Simulation summary

PBEsol predicts that a (112̄0)-oriented surface of Mo1 N1 Nb1 (P3m1, #156) (4.6 Å thick) has a vacuum work function of 3.74 eV.
GAM gives a (110)-oriented surface of Al5 Ni1 Rh2 Ru2 (P4mm, #99) (4.2 Å thick) a vacuum work function of 4.64 eV.